| crystal | case | theory | result |
|---|---|---|---|
| germanium–selenium neutral-atom pair in isolation | lowest of the calculated electronic states | scalar-relativistic r2SCAN | highest occupied orbital energy (2 Å apart) -6.84 eV |
| oxygen–rubidium neutral-atom pair in isolation | lowest of the calculated electronic states | scalar-relativistic r2SCAN | highest occupied orbital energy (1 Å apart) -2.39 eV; highest occupied orbital energy (1.1 Å apart) -2.38 eV; highest occupied orbital energy (1.2 Å apart) -2.47 eV; highest occupied orbital energy (1.3 Å apart) -2.74 eV; highest occupied orbital energy (1.4 Å apart) -3.18 eV; highest occupied orbital energy (1.5 Å apart) -3.72 eV |
| an isolated pair of neutral C and Co atoms | lowest electronic state found | scalar-relativistic r2SCAN | highest occupied orbital energy (0.8 Å apart) -3.66 eV; highest occupied orbital energy (0.9 Å apart) -3.87 eV; highest occupied orbital energy (1 Å apart) -4.13 eV; highest occupied orbital energy (1.1 Å apart) -4.40 eV; highest occupied orbital energy (1.2 Å apart) -4.65 eV; highest occupied orbital energy (1.3 Å apart) -4.84 eV |
| arsenic–palladium neutral-atom pair in isolation | lowest of the calculated electronic states | scalar-relativistic r2SCAN | highest occupied orbital energy (0.3 Å apart) -5.23 eV; highest occupied orbital energy (0.35 Å apart) -1.48 eV; highest occupied orbital energy (0.4 Å apart) -2.73 eV; highest occupied orbital energy (0.45 Å apart) -5.89 eV; highest occupied orbital energy (0.5 Å apart) -5.64 eV; highest occupied orbital energy (0.6 Å apart) -4.83 eV |
| an isolated pair of neutral Ru and Pd atoms | lowest electronic state found | scalar-relativistic r2SCAN | highest occupied orbital energy (0.35 Å apart) -5.30 eV; highest occupied orbital energy (0.4 Å apart) -4.87 eV; highest occupied orbital energy (0.45 Å apart) -4.71 eV; highest occupied orbital energy (0.5 Å apart) -4.52 eV; highest occupied orbital energy (0.6 Å apart) -4.88 eV; highest occupied orbital energy (0.7 Å apart) -4.02 eV |
| chlorine–tin neutral-atom pair in isolation | lowest of the calculated electronic states | scalar-relativistic r2SCAN | highest occupied orbital energy (2 Å apart) -3.74 eV; highest occupied orbital energy (2.2 Å apart) -4.06 eV |
| vanadium–rubidium neutral-atom pair in isolation | lowest of the calculated electronic states | scalar-relativistic r2SCAN | highest occupied orbital energy (1.2 Å apart) -4.20 eV; highest occupied orbital energy (1.3 Å apart) -3.78 eV; highest occupied orbital energy (1.4 Å apart) -3.34 eV; highest occupied orbital energy (1.5 Å apart) -3.07 eV; highest occupied orbital energy (1.6 Å apart) -2.94 eV; highest occupied orbital energy (1.8 Å apart) -2.90 eV |
| technetium–mercury neutral-atom pair in isolation | lowest of the calculated electronic states | scalar-relativistic r2SCAN | highest occupied orbital energy (2.6 Å apart) -3.59 eV |
| copper–iridium neutral-atom pair in isolation | lowest of the calculated electronic states | scalar-relativistic r2SCAN | highest occupied orbital energy (0.35 Å apart) -5.58 eV; highest occupied orbital energy (0.4 Å apart) -5.47 eV; highest occupied orbital energy (0.45 Å apart) -5.42 eV; highest occupied orbital energy (0.5 Å apart) -5.28 eV; highest occupied orbital energy (0.6 Å apart) -5.70 eV; highest occupied orbital energy (0.7 Å apart) -5.15 eV |
| an isolated pair of neutral Ca and Sn atoms | lowest electronic state found | scalar-relativistic r2SCAN | highest occupied orbital energy (2 Å apart) -3.74 eV; highest occupied orbital energy (2.2 Å apart) -3.33 eV; highest occupied orbital energy (2.4 Å apart) -3.75 eV; highest occupied orbital energy (2.6 Å apart) -3.89 eV |
| silicon–gallium neutral-atom pair in isolation | lowest of the calculated electronic states | scalar-relativistic r2SCAN | highest occupied orbital energy (0.2 Å apart) -4.00 eV; highest occupied orbital energy (0.25 Å apart) -3.68 eV; highest occupied orbital energy (0.3 Å apart) -2.87 eV; highest occupied orbital energy (0.35 Å apart) -1.77 eV; highest occupied orbital energy (0.4 Å apart) -2.25 eV; highest occupied orbital energy (0.45 Å apart) -2.50 eV |
| chlorine–strontium neutral-atom pair in isolation | lowest of the calculated electronic states | scalar-relativistic r2SCAN | highest occupied orbital energy (1.8 Å apart) -2.96 eV; highest occupied orbital energy (2 Å apart) -3.11 eV; highest occupied orbital energy (2.2 Å apart) -3.30 eV |
| arsenic–niobium neutral-atom pair in isolation | lowest of the calculated electronic states | scalar-relativistic r2SCAN | highest occupied orbital energy (1.3 Å apart) -3.49 eV; highest occupied orbital energy (1.4 Å apart) -3.91 eV; highest occupied orbital energy (1.5 Å apart) -4.18 eV; highest occupied orbital energy (1.6 Å apart) -4.19 eV; highest occupied orbital energy (1.8 Å apart) -4.60 eV; highest occupied orbital energy (2 Å apart) -4.84 eV |
| hafnium–bismuth neutral-atom pair in isolation | lowest of the calculated electronic states | scalar-relativistic r2SCAN | highest occupied orbital energy (1.6 Å apart) -4.43 eV; highest occupied orbital energy (1.8 Å apart) -4.17 eV; highest occupied orbital energy (2 Å apart) -4.43 eV; highest occupied orbital energy (2.2 Å apart) -4.53 eV; highest occupied orbital energy (2.4 Å apart) -4.62 eV |
| boron–iron neutral-atom pair in isolation | lowest of the calculated electronic states | scalar-relativistic r2SCAN | highest occupied orbital energy (1.4 Å apart) -4.69 eV; highest occupied orbital energy (1.5 Å apart) -4.81 eV |
| an isolated pair of neutral Li and Cd atoms | lowest electronic state found | scalar-relativistic r2SCAN | highest occupied orbital energy (0.8 Å apart) -3.96 eV; highest occupied orbital energy (0.9 Å apart) -3.69 eV; highest occupied orbital energy (1 Å apart) -3.51 eV; highest occupied orbital energy (1.1 Å apart) -3.38 eV; highest occupied orbital energy (1.2 Å apart) -3.26 eV; highest occupied orbital energy (1.3 Å apart) -3.15 eV |
| argon–cobalt neutral-atom pair in isolation | lowest of the calculated electronic states | scalar-relativistic r2SCAN | highest occupied orbital energy (1.1 Å apart) -5.24 eV; highest occupied orbital energy (1.2 Å apart) -4.79 eV; highest occupied orbital energy (1.3 Å apart) -4.92 eV; highest occupied orbital energy (1.4 Å apart) -4.54 eV; highest occupied orbital energy (1.5 Å apart) -4.27 eV; highest occupied orbital energy (1.6 Å apart) -4.13 eV |
| an isolated pair of neutral Sn and Sb atoms | lowest electronic state found | scalar-relativistic r2SCAN | highest occupied orbital energy (0.35 Å apart) -6.38 eV; highest occupied orbital energy (0.4 Å apart) -6.52 eV; highest occupied orbital energy (0.45 Å apart) -6.09 eV; highest occupied orbital energy (0.5 Å apart) -4.04 eV; highest occupied orbital energy (0.6 Å apart) -4.30 eV; highest occupied orbital energy (0.7 Å apart) -2.97 eV |
| aluminum–chromium neutral-atom pair in isolation | lowest of the calculated electronic states | scalar-relativistic r2SCAN | highest occupied orbital energy (0.45 Å apart) -4.60 eV; highest occupied orbital energy (0.5 Å apart) -5.04 eV; highest occupied orbital energy (0.6 Å apart) -5.31 eV; highest occupied orbital energy (0.7 Å apart) -4.48 eV; highest occupied orbital energy (0.8 Å apart) -3.67 eV; highest occupied orbital energy (0.9 Å apart) -3.44 eV |
| an isolated pair of neutral N and Re atoms | lowest electronic state found | scalar-relativistic r2SCAN | highest occupied orbital energy (0.5 Å apart) -4.44 eV; highest occupied orbital energy (0.6 Å apart) -4.33 eV; highest occupied orbital energy (0.7 Å apart) -4.01 eV; highest occupied orbital energy (0.8 Å apart) -2.86 eV; highest occupied orbital energy (0.9 Å apart) -4.01 eV; highest occupied orbital energy (1 Å apart) -4.09 eV |
| krypton–rhodium neutral-atom pair in isolation | lowest of the calculated electronic states | scalar-relativistic r2SCAN | highest occupied orbital energy (0.3 Å apart) -2.61 eV; highest occupied orbital energy (0.35 Å apart) -2.20 eV; highest occupied orbital energy (0.4 Å apart) -3.63 eV; highest occupied orbital energy (0.45 Å apart) -2.29 eV; highest occupied orbital energy (0.5 Å apart) -2.40 eV; highest occupied orbital energy (0.6 Å apart) -2.85 eV |
| niobium–lutetium neutral-atom pair in isolation | lowest of the calculated electronic states | scalar-relativistic r2SCAN | highest occupied orbital energy (1.4 Å apart) -3.41 eV; highest occupied orbital energy (1.5 Å apart) -3.36 eV; highest occupied orbital energy (1.6 Å apart) -3.26 eV; highest occupied orbital energy (1.8 Å apart) -3.00 eV; highest occupied orbital energy (2 Å apart) -3.67 eV; highest occupied orbital energy (2.2 Å apart) -3.41 eV |
| phosphorus–tantalum neutral-atom pair in isolation | lowest of the calculated electronic states | scalar-relativistic r2SCAN | highest occupied orbital energy (0.25 Å apart) -5.20 eV; highest occupied orbital energy (0.3 Å apart) -5.56 eV; highest occupied orbital energy (0.35 Å apart) -6.03 eV; highest occupied orbital energy (0.4 Å apart) -4.92 eV; highest occupied orbital energy (0.45 Å apart) -4.01 eV; highest occupied orbital energy (0.5 Å apart) -4.75 eV |
| isolated neutral N–N atom pair | lowest of the calculated electronic states | scalar-relativistic r2SCAN | highest occupied orbital energy (0.6 Å apart) -9.61 eV; highest occupied orbital energy (0.7 Å apart) -10.74 eV; highest occupied orbital energy (0.8 Å apart) -11.09 eV; highest occupied orbital energy (0.9 Å apart) -10.97 eV; highest occupied orbital energy (1 Å apart) -10.84 eV |